NaHgBr2 (space group R-3m); PET-OMat-S (machine-learned potential) (remark: without LO-TO splitting); ω$_{max}$(Γ): 129 cm-1
InScN$_2$ (space group P3m1); LDA (remark: without LO-TO splitting); ω$_{max}$(Γ): 575 cm-1
CsCl-type AuMg, +2.4% uniaxial strain along [001]; EAM (force field) (remark: without LO-TO splitting); ω$_{max}$(Γ): 264 cm-1
B2 YMg (space group Pm$\bar{3}$m); PET-OMat-S (machine-learned potential) (remark: without LO-TO splitting); ω$_{max}$(Γ): 220 cm-1
Ti2TaC2Si (space group P63mc); PET-MAD-S 1.6 (machine-learned potential) (remark: without LO-TO splitting); ω$_{max}$(Γ): 629 cm-1
ZrNiSn (space group P-62m); SevenNet-0 (machine-learned potential) (remark: without LO-TO splitting); ω$_{max}$(Γ): 195 cm-1
TaTiN$_2$ (space group P$\bar{6}$); PET-OMat-S (machine-learned potential) (remark: without LO-TO splitting); ω$_{max}$(Γ): 685 cm-1
AsAl$_2$BN$_4$ (space group Cm); PBE+D3(BJ) (remark: without LO-TO splitting); ω$_{max}$(Γ): 911 cm-1